DFT results

According to DFT-r2SCAN, Sr2F3Cl in R3m (remark: doubtful) has a hole effective mass m_h* harmonically averaged over directions of 2.770 m_e.